Simulation summary

compound & symmetry & system & theory & remark & ΔE$_{f}$ [eV] \\
\hline
cubic ordered SnAs$_{0.75}$P$_{0.25}$ & Pm$\bar{3}$m, no. 221 & neutral V$_{\mathrm{As}}$, 32-atom supercell, referenced to the pure elements & PET-OMat-S (machine-learned potential) & - & 0.8 \\
aluminum antimonide AlSb & - & neutral V$_{\mathrm{Al}}$, 32-atom host supercell, Al-rich regime & vdW-DF & doubtful: it includes the strain energy of another functional's geometry & 2.2 \\
WMoSe4 & P-6m2 & neutral Mo vacancy, 24-atom cell, from the pure elements & LDA & doubtful: it includes the strain energy of another functional's geometry & 5.5 \\
monoclinic manganese phosphide Mn$_{3}$P$_{2}$ & C2/m, no. 12 & neutral V$_{\mathrm{P}}$ (7-fold site), 30-atom host supercell, P-rich regime & PBE & - & 2.7 \\
monoclinic zirconium selenide ZrSe$_{3}$ & P2$_{1}$/m, no. 11 & neutral Se$_{\mathrm{i}}$, 32-atom host supercell, Se-rich regime & PET-OMAD-S (machine-learned potential) & doubtful: it includes the strain energy of another functional's geometry & 1.2 \\
orthorhombic ordered Hf$_{0.25}$Zr$_{0.75}$O$_{2}$ & Pmm2, no. 25 & neutral V$_{\mathrm{Zr}}$ (site 1 of 2), 24-atom supercell, referenced to the pure elements & PBE & - & 16.0 \\
aluminum nitride AlN & - & neutral V$_{\mathrm{N}}$ in a sheet, 32-atom host supercell, N-rich regime & PBE+D3(BJ) & doubtful: it includes the strain energy of another functional's geometry & 5.2 \\
HfZrCrN3 & P3m1 & neutral H interstitial, 24-atom cell, from the pure elements & LDA & doubtful: it includes the strain energy of another functional's geometry & 1.0 \\
rhombohedral zirconium niobium carbide Zr$_{3}$NbC$_{4}$ & R$\bar{3}$m, no. 166 & neutral V$_{\mathrm{C}}$ (next to 6 Zr), 32-atom supercell, referenced to the pure elements & PBE & - & 1.1 \\
rhombohedral lithium platinum fluoride LiPtF$_{6}$ & R$\bar{3}$, no. 148 & neutral F$_{\mathrm{i}}$, 32-atom supercell, referenced to the pure elements & LAK & doubtful: it includes the strain energy of another functional's geometry & 1.2 \\
hexagonal tantalum nitride TaN & P$\bar{6}$2m, no. 189 & neutral V$_{\mathrm{N}}$, 36-atom host supercell, Ta-rich regime & TPSS & doubtful: it includes the strain energy of another functional's geometry & 1.1 \\
LiHf2Rh4In & R-3m & neutral Hf-on-Li antisite, 32-atom cell, from the pure elements & RPBE & doubtful: it includes the strain energy of another functional's geometry & 0.3 \\
tetragonal As1 Ga3 Sb2 & I$\bar{4}$m2, no. 119 & neutral F$_{\mathrm{i}}$, 30-atom supercell, referenced to the pure elements & r²SCAN & doubtful & -2.0 \\
orthorhombic chromium oxide CrO$_{3}$ & Ama2, no. 40 & neutral V$_{\mathrm{O}}$ (site 1 of 3), 32-atom host supercell, O-rich regime & r²SCAN+rVV10 & doubtful & 1.2 \\
rhombohedral ruthenium palladium silicide RuPdSi$_{4}$ & R$\bar{3}$m, no. 166 & neutral Si$_{\mathrm{Pd}}$, 24-atom supercell, referenced to the pure elements & PBE & doubtful: it includes the strain energy of another functional's geometry & 1.6 \\
orthorhombic ordered Al$_{0.75}$In$_{0.25}$Sb$_{0.5}$As$_{0.5}$ & Pmm2, no. 25 & neutral In$_{\mathrm{As}}$ (next to 2 Al and 2 In), 32-atom supercell, referenced to the pure elements & PET-OMat-S (machine-learned potential) & - & 2.2 \\
TiTaSi4 & Amm2 & neutral Ta-on-Ti antisite, 30-atom cell, from the pure elements & MACE-MPA-0 (machine-learned potential) & - & 0.6 \\
triclinic C3 Hf8 N5 & P$\bar{1}$, no. 2 & neutral V$_{\mathrm{Hf}}$ (site 2 of 4), 32-atom supercell, referenced to the pure elements & PET-MAD-S 1.6 (machine-learned potential) & - & 4.5 \\
hexagonal tantalum niobium arsenide TaNb$_{5}$As$_{6}$ & P$\bar{6}$m2, no. 187 & neutral V$_{\mathrm{Nb}}$ (site 2 of 3), 36-atom supercell, referenced to the pure elements & PBEsol & - & 4.1 \\
monoclinic As4 In6 P1 Sb1 & Cm, no. 8 & neutral Sb$_{\mathrm{In}}$ (site 4 of 4), 36-atom supercell, referenced to the pure elements & PBEsol & doubtful & 1.5 \\
orthorhombic As1 In6 P5 & C222, no. 21 & neutral P$_{\mathrm{i}}$, 24-atom supercell, referenced to the pure elements & r²SCAN & - & 2.9 \\
cubic CdSe & F$\bar{4}$3m, no. 216 & neutral V$_{\mathrm{Se}}$, 32-atom host supercell, Se-rich regime & MACE-MPA-0 (machine-learned potential) & - & 2.8 \\
orthorhombic C1 Si1 Zr2 & Pmc2$_{1}$, no. 26 & neutral Si$_{\mathrm{i}}$, 32-atom supercell, referenced to the pure elements & PET-OMat-S (machine-learned potential) & - & 1.1 \\
trigonal indium aluminum antimonide In$_{2}$AlSb$_{3}$ & P3m1, no. 156 & neutral V$_{\mathrm{Sb}}$ (next to 4 In), 24-atom supercell, referenced to the pure elements & PBE & doubtful: it includes the strain energy of another functional's geometry & 1.3 \\
Ca1 Cl1 F1 & - & neutral V$_{\mathrm{F}}$ (site 1 of 3) in a sheet, 36-atom supercell, referenced to the pure elements & PBE & - & 6.2 \\
cubic cobalt nickel silicide Co$_{3}$NiSi$_{8}$ & Pm$\bar{3}$m, no. 221 & neutral V$_{\mathrm{Si}}$, 24-atom supercell, referenced to the pure elements & SCAN & doubtful: it includes the strain energy of another functional's geometry & 2.6 \\
monoclinic Ge1 N4 Si1 Sn1 & P2$_{1}$/m, no. 11 & neutral Si$_{\mathrm{Ge}}$, 28-atom supercell, referenced to the pure elements & PBEsol & doubtful: it includes the strain energy of another functional's geometry & -2.4 \\
tetragonal osmium oxide OsO$_{2}$ & P4$_{2}$/mnm, no. 136 & neutral B$_{\mathrm{i}}$, 24-atom host supercell, O-rich regime & SevenNet-l3i5 (machine-learned potential) & - & 1.3 \\
CsCl-type CaTl & Pm-3m & neutral H interstitial, 32-atom cell, Tl-rich & r²SCAN & - & 0.3 \\
hexagonal tantalum tungsten molybdenum nitride TaW$_{2}$Mo$_{2}$N$_{5}$ & P$\bar{6}$m2, no. 187 & neutral V$_{\mathrm{N}}$ (next to 6 W), 40-atom supercell, referenced to the pure elements & PET-OMAD-S (machine-learned potential) & - & 0.7 \\
monoclinic gallium aluminum oxide GaAlO$_{3}$ & Cm, no. 8 & neutral V$_{\mathrm{Al}}$ (6-fold site), 30-atom supercell, referenced to the pure elements & WC & doubtful: it includes the strain energy of another functional's geometry & 12.3 \\
triclinic Al1 As1 B1 Sb1 & P1, no. 1 & neutral V$_{\mathrm{Al}}$ (site 3 of 4), 48-atom supercell, referenced to the pure elements & r²SCAN+D4 & doubtful: it includes the strain energy of another functional's geometry & 2.0 \\